We ran r2SCAN+rVV10 on ZrO₂ in the polar orthorhombic (Pca2₁) phase with anion-site N (3.12%) and compensating vacancies on 1.56% of the O sites ((001)-oriented film, +2% biaxial strain, Zr₃₂O₆₁N₂ supercell) and found that its mean Born charge of zirconium is 5.32 e, its mean Born charge of oxygen is -2.69 e and its mean Born charge of nitrogen is -3.17 e.